Simulation summary

HfB2 (P6/mmm), Ru on B's site | PBEsol on r2SCAN geometries (remark: not checked against measurements; may not be converged with the cell's size) | defect formation energy of dissolved Ru, chemical potentials fixed by bulk Ru and bulk B: 6.29 eV
copper dialuminide (I4/mcm, no. 140), S interstitial defect, lowest-energy site, S coordinated by 4 Al, relative to gas-phase S$_{2}$ | DFT (r2SCAN) (remark: not checked against measurements) | solution energy E$_{sol}$ excluding zero-point energy: -0.21 eV | dissolution energy including zero-point vibrational energy: -0.18 eV
ditungsten carbide (P$\bar{3}$1m, no. 162), Co on the W site | optB86b-vdW on r2SCAN geometries (remark: not checked against measurements) | defect formation energy of dissolved Co, chemical potentials fixed by bulk Co and bulk W: 0.71 eV
titanium disilicide (Fddd, no. 70), La on the Si site | RPBE on r2SCAN geometries (remark: not checked against measurements; may not be converged with the cell's size) | defect formation energy of dissolved La, chemical potentials fixed by bulk La and bulk Si: 3.16 eV
Mo interstitial in a-Zr$_{2}$Al$_{2}$O$_{7}$, total charge +4, E$_{F}$ halfway between the band edges, sample mean over cells with the metal at each cell's lowest-energy site | DFT (r2SCAN) (remark: not checked against measurements; a learned potential made the glass) | heat of solution relative to bulk Mo: 1.12 eV | solution energy referenced to the isolated Mo atom: -4.49 eV
tungsten disilicide (I4/mmm, no. 139), In on the Si site | optB86b-vdW on r2SCAN geometries (remark: not checked against measurements; may not be converged with the cell's size) | defect formation energy of dissolved In, chemical potentials fixed by bulk In and bulk Si: 2.27 eV
NbC (Fm-3m), Cu on C's site | DFT (r2SCAN) (remark: not checked against measurements) | E$_{sol}$(Cu), μ_Cu = E$_{bulk}$(Cu), μ$_{C}$ = E(diamond): 2.60 eV
titanium nitride (Fm$\bar{3}$m, no. 225), Cl at a vacancy trap on the Ti sublattice, Cl with 6 N and 4 Ti neighbors, including Ti vacancy formation, chemical potentials from gaseous Cl$_{2}$ for Cl and the pure element for Ti | PBEsol on rescaled r2SCAN geometries (remark: not checked against measurements) | solution energy E$_{sol}$ excluding zero-point energy: 9.18 eV | zero-point-corrected dissolution energy (zero-point term from r²SCAN): 9.22 eV
nickel monosilicide (Pnma, no. 62), Au on the Ni site, chemical potentials bounded by the elemental phases or spontaneous vacancy formation, competing compounds not considered | DFT (r2SCAN) (remark: not checked against measurements) | solution energy of Au under Ni-rich conditions, relative to bulk Au: 1.85 eV | solution energy of Au under Si-rich conditions, relative to bulk Au: 0.91 eV
palladium silicide (P$\bar{6}$2m, no. 189), O at a vacancy trap on the Pd sublattice, lowest-energy Pd site, O coordinated by 2 Si, vacancy formation energy included, O referenced to O$_{2}$ gas and Pd to the pure element | PBEsol on rescaled r2SCAN geometries (remark: not checked against measurements; the whole cell distorts, so it may depend much on the cell's size) | solution energy E$_{sol}$ excluding zero-point energy: 0.45 eV | zero-point-corrected dissolution energy (zero-point term from r²SCAN): 0.48 eV
interstitial Li in a-SiCN:H with 39 at.% H, total cell charge 0, mean over cells of the lowest-energy site | r2SCAN+rVV10 on r2SCAN geometries (remark: not checked against measurements; the glass is a bond-switching model; charge or spin leaves the guest in some cells; the glass settled further in some cells) | heat of solution relative to bulk Li: 0.15 eV | solution energy referenced to the isolated Li atom: -1.47 eV
Co interstitial in a-TiO$_{2}$, total charge +2, E$_{F}$ halfway between the band edges, sample mean over cells with the metal at each cell's lowest-energy site | DD-PBE0 on r2SCAN geometries (remark: not checked against measurements; a learned potential made the glass) | solution energy referenced to the isolated Co atom: -6.09 eV
interstitial Sb in a-SiCN:H with 39 at.% H, total cell charge 0, mean over cells of the lowest-energy site | DD-PBE0 on r2SCAN geometries (remark: not checked against measurements; the glass is a bond-switching model; the glass settled further in some cells) | solution energy referenced to the isolated Sb atom: -1.02 eV
interstitial Sb atom in organosilicate glass (SiCOH) with CH3:Si = 1:1, total charge +2, E$_{F}$ halfway between the band edges, sample mean over cells with the metal at each cell's lowest-energy site | DFT (r2SCAN) (remark: not checked against measurements; the glass is a bond-switching model) | heat of solution relative to bulk Sb: 5.96 eV | solution energy referenced to the isolated Sb atom: 3.42 eV
Pt (Fm-3m), interstitial B, most stable site, B next to 6 Pt, B taken from α-rhombohedral B | r2SCAN+rVV10 on rescaled r2SCAN geometries (remark: the same calculation in r2SCAN missed its lab check on heats of solution; run without spin, though r2SCAN would give the crystal moments) | solution energy E$_{sol}$ excluding zero-point energy: -0.28 eV
Si$_{3}$N$_{4}$ with an amorphous structure, one H2 molecule, site of lowest insertion energy in one supercell, nearest atom of the unperturbed glass 2.47 Å from its center, tightest contact H–Si 2.44 Å | rev-vdW-DF2 on r2SCAN+rVV10 geometries (remark: not checked against measurements; a learned potential made the glass; for the intact gas, which may also react with the glass) | gas insertion energy E$_{ins}$ (w.r.t. the free gas, negative for binding): 0.02 eV
nickel (Fm$\bar{3}$m, no. 225), O interstitial defect, ferromagnetic state, most favorable site, O–Ni coordination number 6, O from gaseous O$_{2}$ | r2SCAN on rescaled RPBE geometries (remark: the same calculation in RPBE missed its lab check on heats of solution; this functional tends to overestimate metals' moments) | solution energy E$_{sol}$ excluding zero-point energy: 0.65 eV | ZPE-corrected solution energy (ZPE from RPBE): 0.68 eV
Ta2C (P-3m1), Ni on Ta's site | RPBE on r2SCAN geometries (remark: not checked against measurements) | defect formation energy of dissolved Ni, chemical potentials fixed by bulk Ni and bulk Ta: 2.68 eV
intermetallic RuTi (Pm$\bar{3}$m, no. 221), W on the Ru site, chemical potentials bounded by the elemental phases or spontaneous vacancy formation, competing compounds not considered | PBEsol on r2SCAN geometries (remark: not checked against measurements) | solution energy of W under Ru-rich conditions, relative to bulk W: 1.29 eV | solution energy of W under Ti-rich conditions, relative to bulk W: -0.22 eV
tantalum nitride (Ta$_{4}$N$_{3}$) (I4/mmm, no. 139), Al interstitial defect, ordered phase of the alloy | optB86b-vdW on r2SCAN geometries (remark: not checked against measurements) | heat of solution of Al from bulk aluminum: 5.60 eV
Al3Sc (Pm-3m), O trapped at a vacancy of Sc, O next to 3 Al, including the vacancy's formation, O taken from O2 gas, removed Sc referred to the pure element | RPBE on rescaled r2SCAN geometries (remark: not checked against measurements) | solution energy E$_{sol}$ excluding zero-point energy: -0.58 eV | zero-point-corrected dissolution energy (zero-point term from r²SCAN): -0.54 eV
Si interstitial in a-TaC, relaxation started from the biggest holes in the network, averaged over sites | PBEsol on r2SCAN geometries (remark: not checked against measurements; a learned potential made the glass; the glass settled further at some sites) | heat of solution relative to bulk Si: -0.44 eV
vanadium (Im$\bar{3}$m, no. 229), N interstitial defect, lowest-energy site, N coordinated by 6 V, relative to gas-phase N$_{2}$ | PBEsol on rescaled r2SCAN geometries (remark: the same calculation in r2SCAN missed its lab check on heats of solution; run without spin, though r2SCAN would give the crystal moments) | solution energy E$_{sol}$ excluding zero-point energy: -3.24 eV | zero-point-corrected dissolution energy (zero-point term from r²SCAN): -3.20 eV
porous OSG (SiCOH) with CH3/Si = 2/3 (Si$_{27}$C$_{18}$O$_{45}$H$_{54}$ cell), one CO molecule, site of lowest insertion energy in one supercell, nearest atom of the unperturbed glass 2.96 Å from its center, tightest contact O–H 2.93 Å | r2SCAN+rVV10 (remark: not checked against measurements; the glass is a bond-switching model) | gas insertion energy E$_{ins}$ (w.r.t. the free gas, negative for binding): -0.21 eV | ZPE correction to the solution energy: 0.02 eV